DFT results

Task: estimate the PBEsol on HSE06 geometries result for a H interstitial in alpha-gallium(III) nitride (charge 0, spin 1/2, about C3v symmetry, nucleus: H with 3 Ga at 2.05 Å and 3 N at 2.14 Å, part of the defect and with the most spin) (remark: this charge is never the stable one).
Answer: A$_{iso}$(¹H) 999 MHz, ¹H anisotropic hyperfine constant b (A∥ = a + 2b) 0.57 MHz and spin density integrated over the atom's Voronoi cell 0.498 electrons

Q: What does r2SCAN on HSE06 geometries give for a pair made of a C-site vacancy and a H interstitial in 3C-silicon carbide (space group F$\bar{4}$3m) (3C polytype, charge 0, spin 1/2, about C2v symmetry, nucleus: H with 2 Si at 1.63 to 1.66 Å, part of the defect, 1.63 Å from the atom with the most spin)?
A: The A$_{iso}$(¹H) is -75.2 MHz, the ¹H anisotropic hyperfine constant b (A∥ = a + 2b) is 23.2 MHz and the spin density integrated over the atom's Voronoi cell is 0.151 electrons.

Task: estimate the r2SCAN on HSE06 geometries result for a pair made of a F interstitial and a H interstitial in quartz (silicon dioxide) (space group P3$_{2}$21) (charge -1, spin 1/2, about C1 symmetry, nucleus: H with 1 Si at 2.18 Å and 3 O at 2.29 to 2.43 Å, part of the defect and with the most spin) (remark: this charge is never the stable one).
Answer: A$_{iso}$(¹H) 1397 MHz, ¹H anisotropic hyperfine constant b (A∥ = a + 2b) 3.18 MHz and spin density integrated over the atom's Voronoi cell 0.795 electrons

Task: estimate the r2SCAN on HSE06 geometries result for a pair made of a H interstitial and a H interstitial in monoclinic hafnia (charge +1, spin 1/2, about C1 symmetry, nucleus: H with 1 O at 0.98 Å and 1 Hf at 2.37 Å, part of the defect, 2.37 Å from the atom with the most spin) (remark: this charge is never the stable one).
Answer: A$_{iso}$(¹H) 7.30 MHz, ¹H anisotropic hyperfine constant b (A∥ = a + 2b) 1.87 MHz and spin density integrated over the atom's Voronoi cell 0.011 electrons

Task: estimate the r2SCAN on HSE06 geometries result for a pair made of a H interstitial and a H interstitial in α-aluminum oxide (space group R$\bar{3}$c) (charge +1, spin 1/2, about C1 symmetry, nucleus: H with 1 H at 1.14 Å, part of the defect and with the most spin) (remark: this charge is never the stable one).
Answer: A$_{iso}$(¹H) 1190 MHz, ¹H anisotropic hyperfine constant b (A∥ = a + 2b) 10.2 MHz and spin density integrated over the atom's Voronoi cell 0.468 electrons